Calculated properties

When a surface Ge atom (bonded to H and 2 Ge, and to In of the adsorbate; 1.3 Å below the adsorbate-free surface's top heavy atom) beside reacted InMe3 (split into C2H6In (on Ge and O) and CH3 (on Si)) on Si0.5Ge0.5(100), with OH on each dimer's Si and H on its Ge, on alternate sides of the row (coverage 0.82 per nm²) is calculated with HSE06 ΔSCF on r2SCAN+rVV10 geometries (remark: its lab check passed, but had no case like this; one random arrangement of the alloy; a 3p hole stands in for the 3d one; other products may be lower), the core-level Ge 3d5/2 binding energy (from the vacuum level of the adsorbate-free surface, calibrated to one measured line) is 33.44 eV and the core-level Ge 3d5/2 binding-energy shift (relative to the substrate's own line) is 0.02 eV. We ran PBEsol ΔSCF on r2SCAN+rVV10 geometries on a surface Ge atom (bonded to 3 Ge, and to Cl of the adsorbate; 0.5 Å below the adsorbate-free surface's top heavy atom) beside reacted SiHCl3 (split into Cl2HSi (on Ge) and Cl (on Ge)) on bare Ge(100) in the p(2×2) buckled-dimer reconstruction (coverage 0.78 per nm²) (remark: its lab check passed, but had no case like this; a 3p hole stands in for the 3d one; other products may be lower) and found that its core-level Ge 3d5/2 binding energy (from the vacuum level of the adsorbate-free surface, calibrated to one measured line) is 34.27 eV and its core-level Ge 3d5/2 binding-energy shift (relative to the substrate's own line) is 0.44 eV.